Computed values

1. RuCl₄(g) + 2 H₂O(g) → Ru(s) + O₂(g) + 4 HCl(g): r2SCAN+rVV10//rev-vdW-DF2 (remark: this method missed its lab check, putting depositions too far uphill) electronic energy change of the reaction, ΔE 3.11 eV, reaction Gibbs energy at 200 °C with all gaseous species at partial pressures of 1 bar 1.63 eV, reaction Gibbs energy at 300 °C with all gaseous species at partial pressures of 1 bar 1.39 eV, reaction Gibbs energy at 400 °C with all gaseous species at partial pressures of 1 bar 1.16 eV
2. amorphous gallium-zinc oxide (2:1 Ga:Zn), O atom (bonded to 2 Ga and 1 Zn; 2.56 Å from the defect) at an O vacancy (charge 0; the missing O was bonded to 3 Ga; nearest metals Ga at 1.4 Å, Ga at 1.9 Å, Ga at 2.7 Å, Zn at 3.2 Å and Ga at 3.5 Å): HSE06 on r2SCAN geometries (remark: such values missed their lab check; a learned potential made the glass; the sign means little, as η is near 1) ¹⁷O quadrupole coupling C_Q (eQV_zz/h) 4.72 MHz
3. vacancy-mediated diffusion of substitutional Mn paired with a vacancy on the Al sublattice along the Σ3 (111)[1-10] symmetric tilt boundary of CsCl-type IrAl: RPBE (remark: not checked against measurements) barrier height for diffusive migration along [1-10] 1.18 eV, barrier height for diffusive migration along [11-2] 1.18 eV, lowest-direction migration energy relative to bulk -1.60 eV, migration barrier in the easiest direction minus the bulk's, plus the segregation energy 0.04 eV
4. O interstitial close to the Ge(001)/GeO$_2$ interface, 1.2 Å into the Ge from interface 1, bonded to 2 Ge at charge 0, bonded to 2 Ge at charge -2, Fermi level at the VBM of Ge, against O2 molecules: HSE (remark: one site in one model; the defect moves or rebonds away from this site; not converged with the cell's size; not checked against measurements) formation energy of the 0 charge state -2.11 eV, formation energy of the -2 charge state -0.39 eV
5. complex of RhH(PF$_3$)$_4$ with atomic chlorine that precedes the gas-phase abstraction yielding Rh(PF$_3$)$_4$ and HCl, doublet: ωB97M-V//ωB97X-D3(BJ) (remark: not checked against measurements) enthalpy at 298 K with respect to the infinitely separated reactants -120.1 kJ mol⁻¹
6. added fluorine atom in amorphous W$_2$N, mean over cells, no tunneling: RPBE + harmonic transition-state theory on rescaled r2SCAN geometries and vibrations (remark: not checked against measurements; a cell of the glass isn't fully settled; the settled glass's own saddles weren't calculated, which makes the barrier unsure; a most stable site has a host atom moved to another place, and a lower one may have been missed; leaves out a cell with no converged saddle; for H in metallic glasses such barriers are mostly above the measured ones; a learned potential made the glass; may be off by several orders of magnitude) log₁₀(D/m² s⁻¹) at 25 °C -54.9, log₁₀(D/m² s⁻¹) at 100 °C -45.2, log₁₀(D/m² s⁻¹) at 400 °C -28.2
7. interstitial H in amorphous In2O3 (in cells of 150 atoms): HSE (remark: a learned potential made the glass; not checked against measurements; the RPA puts such levels lower in energy; some of its traps are shallow in r2SCAN, and may ionise in a larger cell) inter-sample standard deviation of the +1/-1 thermodynamic charge transition level, between the lowest-energy sites of each charge state 0.27 eV
8. added chlorine atom in amorphous W$_4$N, mean over cells, no tunneling: PBEsol + harmonic transition-state theory on rescaled r2SCAN geometries and vibrations (remark: not checked against measurements; a most stable site has a host atom moved to another place, and a lower one may have been missed; an unconverged hop may be higher; mostly host atoms move at a saddle, so the prefactor is poor; for H in metallic glasses such barriers are mostly above the measured ones; a learned potential made the glass; may be off by several orders of magnitude) log₁₀(D/m² s⁻¹) at 25 °C -59.8, log₁₀(D/m² s⁻¹) at 100 °C -49.2, log₁₀(D/m² s⁻¹) at 400 °C -30.3
9. amorphous In-Ga oxide (In:Ga = 2:1), In atom (neighbours O at 2.11, 2.15, 2.19, 2.19 and 2.26 Å; H at 1.88 Å; nearest metal Ga at 3.05 Å; 1.88 Å from the defect) at an O vacancy holding one H (charge -1; as H on metal; the missing O was bonded to 4 In; nearest metals In at 2.1 Å, In at 2.2 Å, In at 2.3 Å, In at 2.4 Å and Ga at 2.7 Å): LAK on r2SCAN geometries (remark: such values missed their lab check, which had only other elements; a learned potential made the glass; it may ionize in a larger cell; metals trap two of the electrons, and in HSE06 such forms are almost never as stable as charge +1) C_Q (e²qQ/h) of ¹¹⁵In -79 MHz, quadrupole asymmetry parameter η 0.16
10. SiMe3Cl adsorbed on α-cristobalite SiO2(101) with 4.9 OCH3 per nm², coverage 0.61 per nm², intact: r2SCAN+rVV10 (remark: distant slab atoms move, so it may depend on the cell's size) E$_{def}$(surface) 0.08 eV, adsorbate strain energy (distortion/interaction analysis) 0.01 eV, interaction energy of the deformed adsorbate and surface -0.49 eV, dispersion component of the adsorption energy from the nonlocal correlation functional -0.33 eV
11. bare Ir(111), ordered monolayer of the carboxylic acid C13H23F3O2 (R-COOH → RCOO* + ½ H2, R = 12,12,12-trifluorododecyl), 3.14 molecules per nm², 1 per cell: BEEF-vdW on rev-vdW-DF2 geometries (remark: this kind of calculation missed its lab check; such changes were mostly too negative) ΔWF upon coating -1.12 eV
12. fluorinated monoclinic HfO2(-111), with 18.3 F per nm², C atom (bonded to H and 2 C; one of 5 alike) of intact adsorbed aniline, coverage 0.76 per nm²: HSE06 ΔSCF on r2SCAN+rVV10 geometries (remark: not checked against measurements; the surface is metastable, as it has a lower form; a bond of the surface opens) core-electron binding-energy shift of C 1s relative to C bonded to H and 2 C in aniline vapour, averaged over 5 such atoms 0.89 eV
13. reaction RhO(MeCp)* → Rh(MeCp)* + O* on Rh(100): harmonic transition-state theory on RPBE//rev-vdW-DF2 (remark: a ligand is bound by another atom than usual; an adsorbate's ring lies on the surface, and has nearly left its metal) log10 of the reverse rate constant in s⁻¹ at 300 °C, per site at unit coverages 8.2
14. MoSi$_2$ in No. 139, 0.2 at.% excess Si: RPBE + transition-state theory with r2SCAN vibrations (remark: the same calculation in r2SCAN missed its lab check on diffusion in compounds; may not be converged with the cell's size; a lower path may exist) Arrhenius activation energy of the basal-plane mass-transport diffusion coefficient of Si (not the tracer coefficient) at 300 °C 3.69 eV, log10 of the mass-transport (not tracer) diffusion coefficient of Si in cm²/s at 100 °C in the basal plane -49.2, log10 of the mass-transport (not tracer) diffusion coefficient of Si in cm²/s at 300 °C in the basal plane -31.8, log10 of the mass-transport (not tracer) diffusion coefficient of Si in cm²/s at 400 °C in the basal plane -27.0
15. amorphous oxide with a metal composition of In:Ga:Zn = 1:3:6, O atom (bonded to 1 In, 1 Ga and 2 Zn; 2.39 Å from the defect) at an O vacancy with one H 2.4 Å away (charge -1; as H on metal; the missing O was bonded to 2 In, 1 Ga and 1 Zn; the metals nearest to the vacant site are In at 1.7 Å, Ga at 1.9 Å, Zn at 2.3 Å, In at 2.6 Å and Zn at 3.4 Å): HSE06 on r2SCAN geometries (remark: such values missed their lab check; a learned potential made the glass; it may ionize in a larger cell; metals trap two of the electrons, and in HSE06 such forms are almost never as stable as charge +1; the sign means little, as η is near 1) ¹⁷O quadrupole coupling C_Q (eQV_zz/h) 1.19 MHz
16. AlN in No. 186, substitutional V on the Al site at a pure-edge threading dislocation (b = a), Burgers vector 1/3⟨11-20⟩, line along [0001], glide plane (1-100), core structure: 4 ring, one defect per 10.0 Å of line: r²SCAN shortest interatomic distance from V in the bulk crystal (charge state 0) 1.97 Å, Löwdin partial charge of V in the bulk for the 0 charge state 1.22 e, Hirshfeld moment on the V atom in the bulk crystal (q = 0) 1.73 Bohr magnetons, ΔV$_{rel}$ (bulk, q = 0) 3.6 Å³
17. [WF$_2$(OH)$_4$]²⁻(aq), octahedral, triplet: ωB97M-V/SMD//B3LYP-D4 with no outer waters HOMO energy -6.300 eV, lowest virtual orbital energy ε$_L$ (possibly a diffuse state) 0.944 eV, gas-to-solution transfer energy (continuum solvent model) -908.0 kJ mol⁻¹, electric dipole moment with respect to the center of mass 6.56 D
18. Si$_3$N$_4$/GaN (polar faces), N atom (bonded to 1 H at 1.01 Å and 2 Si at 1.68 to 1.72 Å; 1.5 Å from the defect's centre; 4.8 Å into the amorphous Si3N4 from the interface at the Ga face (0001) of GaN) at an N vacancy (charge +3; 3.7 Å into the amorphous Si3N4 from the interface at the Ga face (0001) of GaN) in a stack: PBEsol ΔSCF on HSE06 geometries (remark: atoms' shifts narrowly missed their lab check; one small model of the interface; includes a wider rearrangement of the stack; a bond of the stack has broken; a lower structure may be missing) N 1s core-level shift (CLS) referenced to the same atom in the defect-free cell 1.52 eV, initial-state N 1s binding energy shift relative to the same atom in the defect-free structure 1.11 eV, core-hole screening contribution to the N 1s shift with respect to the same atom in the absence of the defect 0.41 eV
19. vacancy-compensated layered hexagonal Zn$_{0.67}$Mg$_{0.33}$O (buckling fixed at zero, 4.17 cation% Li, 2.08% of O sites vacant), stress-free, one quasi-random Zn30Mg16Li2O47 cell: r2SCAN+rVV10 effective coordination number of oxygen 4.7, average bond distance of O to its bonded neighbors 2.029 Å
20. SiH$_3$CH$_3$* → SiH$_2$CH$_3$* + H* on Co/Si-terminated CoSi(100) with 0.6 iPr-dad per nm², 1.56 nm² cell, iPr-dad: 1,4-diisopropyl-1,4-diazabutadiene: harmonic transition-state theory on r2SCAN+rVV10//rev-vdW-DF2 (remark: the same calculation in rev-vdW-DF2 missed its lab check on clean surfaces' barriers; the energy of spin polarization is rev-vdW-DF2's; the slab's lower magnetic state isn't used) log10 of the reverse rate constant in s⁻¹ at 300 °C, per site at unit coverages 5.6
21. gas-phase dissociative ionization e⁻ + MnCp(CO)2(PF3) → MnCp(CO)2 + PF3⁺ + 2 e⁻: r2SCAN-D4//ωB97X-D3(BJ) (remark: not checked against measurements; the double hybrid and the other functionals disagree; a ground state's spin is unsure) thermodynamic energy threshold E$_{thr}$ at 0 K 13.29 eV
22. a-InGaZnO$_4$, O atom (of those within 4 Å) whose 1s level changes most at an O vacancy (charge +2): LAK with a full core hole on r2SCAN geometries (remark: such values missed their lab check; a learned potential made the glass; some sites include a lasting rearrangement of the glass) mean shift of the O K-edge absorption onset for the 7 sites coordinated by 1 In and 2 Ga, relative to the same atom in the defect-free structure 0.13 eV, ΔE$_{onset}$(O K-edge), defect minus pristine at the same atom, mean of 8 sites bonded to 1 In, 1 Ga and 1 Zn -0.15 eV, ΔE$_{onset}$(O K-edge), defect minus pristine at the same atom, mean of 11 sites bonded to 1 In, 1 Ga and 2 Zn 0.00 eV
23. reaction Ti(CH3)2Cp2* → Ti(CH2)(CH3)Cp2* + H* on Si-terminated C54-TiSi2(111) precovered with 2.8 (Cp) per nm², 1.82 nm² cell: r2SCAN+rVV10//rev-vdW-DF2 (remark: the same calculation in rev-vdW-DF2 missed its lab check on clean surfaces' barriers; the layer rearranges into a higher form than its reference, and a lower one may exist) transition-state energy relative to the adsorbed reactant 1.11 eV, transition-state destabilization relative to the clean surface, both energies referenced to the gas (positive = less stable) 0.49 eV
24. Co(CH3CH(CH3)NCHCNCH(CH3)CH3)(iPr-dad) adsorbed on Co/Si-terminated CoSi2(110), iPr-dad: 1,4-diisopropyl-1,4-diazabutadiene: optB88-vdW//rev-vdW-DF2 (remark: the same calculation in rev-vdW-DF2 missed its lab check) formation energy relative to Co(s), CH$_4$(g), NH$_3$(g) and H$_2$(g) 12.22 eV
25. aqueous [Sn(H$_3$SiO$_4$)(OH)$_4$(H$_2$O)]⁻ ion, octahedral, singlet, ligand bound by 1 O, protonated at O ×3; ligand, in any protonation state: silicate: B3LYP-D4/C-PCM with no outer waters Sn–O(ligand) distance 2.075 Å, shortest distance from Sn to a coordinated hydroxide oxygen 2.039 Å, longest Sn–OH bond length 2.070 Å, Sn–O(H2O) bond length 2.342 Å
26. Si in place of C close to the boundary between the SiO$_2$ film and the 4H-SiC(1-100) substrate, 0.2 Å into the amorphous SiO2 from interface 2, at a site bonded to 1 O + 3 Si: HSE (remark: one site in one model; one charge is only metastable; this method missed its lab check) ε(0/-1) − E$_{VBM}$, 4H-SiC 3.51 eV, thermodynamic charge-transition level ε(0/-1) below the conduction-band minimum of 4H-SiC -0.38 eV, 0/-1 CTL referenced to the VBM of amorphous SiO$_2$ 6.01 eV, trap depth below the conduction band of amorphous SiO$_2$, 0/-1 transition 1.46 eV, ε(-1/-2) − E$_{VBM}$, 4H-SiC 3.87 eV, thermodynamic charge-transition level ε(-1/-2) below the conduction-band minimum of 4H-SiC -0.73 eV
27. 4H-SiC in P63mc, B on Si's site next to Ga on Si's site, 4H polytype, charge -1, C1 symmetry, local vibrational mode: the 3rd highest of 3, in a phonon gap: r²SCAN (remark: its lab check passed, but had no case like this) harmonic wavenumber ν̃ 656 cm-1, harmonic mode frequency ω (96-site supercell, Brillouin zone sampled at one point) 656 cm-1, harmonic LVM frequency for ¹⁰B instead of ¹¹B at the defect B site 660 cm-1, ω$_{harm}$ (one ¹²C → ¹³C, 1.68 Å from defect B) 648 cm-1
28. elementary step SiHCl$_3$* → SiCl$_3$* + H* on the F-precovered (5.1 per nm²) Si-terminated IrSi(011) surface, axes b < a < c, 1.57 nm² cell: rev-vdW-DF2 Si–H distance in the transition state, breaking bond 1.68 Å, magnitude of the imaginary vibrational wavenumber at the saddle point, slab kept rigid 117 cm-1, net QTAIM charge on the adsorbate in the transition state 0.14 e, ΔZPE‡ (forward) -0.02 eV
29. amorphous indium-gallium oxide (3:1 In:Ga), Ga atom (bonded to 4 O; 3.74 Å from the defect) at an O vacancy holding one H (charge +1; as H on metal; the missing O was bonded to 3 In and 1 Ga; nearest metals In at 2.1 Å, In at 2.1 Å, Ga at 2.4 Å, In at 2.6 Å and In at 3.6 Å): r²SCAN (remark: not checked against measurements; a learned potential made the glass; without the cell's charged background, about 0.2 eV higher per unit of positive charge; with the core hole its sign may differ) initial-state ΔBE(Ga 1s) vs. the Ga mean in the defect-free film 0.20 eV, initial-state gallium 1s core-electron binding energy minus that of the same atom without the defect 0.01 eV
30. amorphous indium-gallium oxide (1:1 In:Ga), In atom (with a share of the trapped electrons; neighbours O at 2.15, 2.15, 2.16 and 2.32 Å; nearest metal Ga at 2.96 Å; 1.74 Å from the defect) at an O vacancy (charge 0; the missing O was bonded to 3 In and 1 Ga; nearest metals In at 1.7 Å, Ga at 1.8 Å, In at 2.2 Å, In at 2.6 Å and Ga at 3.0 Å): r²SCAN (remark: such values missed their lab check, which had only other elements; a learned potential made the glass) C_Q (e²qQ/h) of ¹¹⁵In 146 MHz, quadrupole asymmetry parameter η 0.45
31. alpha-Al2O3 in R-3c, Tc on Al's site, charge +2, spin 1, about C1 symmetry, nucleus: O with 1 Tc at 1.87 Å and 3 Al at 1.91 to 2.11 Å, 1.87 Å from the atom with the most spin: HSE (remark: the sign means little, as η is near 1) ¹⁷O C$_Q$ 3.18 MHz, η 0.96
32. Ta(CH$_3$)$_3$Cl$_2$* dissociation to Ta(CH$_3$)$_2$Cl$_2$* and CH$_3$* on the Si-terminated TaSi$_2$(10-12) surface at a precoverage of 17.7 Ta nm⁻², 1.53 nm² cell: harmonic transition-state theory on optB88-vdW//rev-vdW-DF2 (remark: the same calculation in rev-vdW-DF2 missed its lab check on clean surfaces' barriers; the layer has a lower arrangement that the search missed; the surface itself rearranges; the saddle is mainly another motion than the bond's breaking; may be too fast, as any rise to the separated fragments isn't counted) log₁₀ of the surface reaction probability per collision from the gas phase at 300 °C 0.0